crystal & symmetry & theory & shear modulus [GPa] & Young's modulus [GPa] \\
\hline
Ni7PdGa16S32 & C2/m & r2SCAN+rVV10 & 27 & 67 \\
Rh7Au5Be10 & R-3m & r2SCAN & 76 & 201 \\